Simulation summary

With r²SCAN+rVV10 with HSE06 band edges, we obtain for a MgO(100) [Fm-3m]/InP(100) [F-43m] stack a VBO (MgO relative to InP) of -2.34 eV and a CBO (MgO relative to InP) of 2.97 eV.
With r²SCAN+rVV10 with HSE06 band edges, we obtain for a BiNbO4(010) [Pnna]/AlGaN2(100) [Pmc21] [wurtzite (11-20)] stack a VBO (BiNbO4 relative to AlGaN2) of -1.64 eV and a CBO (BiNbO4 relative to AlGaN2) of -1.89 eV.